Calculated properties

MgMn2S4 (Imma); HSE06; computed least direct gap 1.05 eV
Tl2UTe2Br2 (P-1); HSE06; computed least direct gap 1.53 eV
Tl2MnAcCl8 (P-1); HSE06; computed least direct gap 1.81 eV; computed band gap with spin-orbit coupling 1.76 eV
MnSnS4 (P2/m); HSE06; computed least direct gap 1.25 eV; computed band gap with spin-orbit coupling 0.94 eV
Ag5BS4 (Pmmn); HSE06; computed least direct gap 0.43 eV; computed band gap with spin-orbit coupling 0.43 eV; computed least direct gap with spin-orbit coupling 0.43 eV
RbTl3Cl4 (Cmmm); HSE06; computed least direct gap 3.41 eV; computed band gap with spin-orbit coupling 3.11 eV; computed least direct gap with spin-orbit coupling 3.11 eV
MgTaNbO6 (P-31c); r2SCAN; computed least direct gap 3.91 eV; computed band gap with spin-orbit coupling 3.77 eV
Ba2GaSnP (P2_1/m); HSE06; computed least direct gap 0.59 eV; computed band gap with spin-orbit coupling 0.23 eV; computed least direct gap with spin-orbit coupling 0.60 eV